Calculated properties

formula & symmetry & system & method & remark & result & observed \\
\hline
rhombohedral ordered Hg$_{0.5}$Zn$_{0.5}$Se$_{0.5}$Te$_{0.5}$ & R3m & - & r2SCAN & doubtful: it includes the strain energy of another functional's geometry & formation energy -0.4 eV per atom & - \\
Cu2Sb-type MnAlGe & P4/nmm & (001) surface, 17.5 Å film & PBE & doubtful: it includes the strain energy of another functional's geometry & surface energy 1.2 J/m² & - \\
rhombohedral ordered InP$_{0.25}$As$_{0.75}$ & R3m & neutral In vacancy defect (Vac$_{\mathrm{In}}$) (site 4 of 4), 32-atom cell, from the pure elements & PBE & - & formation energy 3.3 eV & - \\
monoclinic ordered In$_{0.25}$Ga$_{0.5}$Al$_{0.25}$P$_{0.5}$As$_{0.5}$ & Pm & - & PBE & - & volume 24 Å³ per atom & - \\
monteponite (cadmium(II) oxide) & - & - & r2SCAN & doubtful: the gap is so narrow that the bands may be crossed or inverted & calculated band gap 0.1 eV & band gap 0.84 eV (rocksalt, 300 K, indirect) \\
trigonal PtMo$_{2}$TiS$_{8}$ & P3m1 & neutral Mo vacancy defect (Vac$_{\mathrm{Mo}}$) (site 2 of 2), 36-atom cell, from the pure elements & PBE+D3(BJ) & - & formation energy 6.2 eV & - \\
GeSiO4 & C2 & (001) surface, 6.3 Å film & PBEsol & - & surface energy 1.3 J/m² & - \\
tetragonal ordered Mg$_{0.8}$Zn$_{0.2}$O & I4/m & - & PBEsol & - & formation energy -2.5 eV per atom & - \\
orthorhombic ordered Ga$_{0.25}$Al$_{0.75}$Sb$_{0.5}$As$_{0.5}$ & Amm2 & neutral Sb self-interstitial (Sb$_{\mathrm{i}}$), 32-atom cell, from the pure elements & PBE & doubtful: it includes the strain energy of another functional's geometry & formation energy 3.7 eV & - \\
orthorhombic ordered RuP$_{0.5}$Sb$_{0.5}$ & Pmn2$_{1}$ & neutral Sb-on-Ru antisite (Sb$_{\mathrm{Ru}}$) (11-fold site), 32-atom cell & PBE & - & density of states within about 0.4 eV of the Fermi level 0.522 states/eV per atom & - \\
monoclinic ordered Ge$_{0.5}$Sn$_{1.5}$SiN$_{4}$ & Pm & - & PET-OMat-S (machine-learned potential) & - & volume 14 Å³ per atom & - \\
orthorhombic ordered TiVSi$_{1.5}$Ge$_{0.5}$ & Fmm2 & - & PET-OMat-S (machine-learned potential) & - & transverse speed of sound in a polycrystal 3.426 km/s; elastic Debye temperature 469.0 K & - \\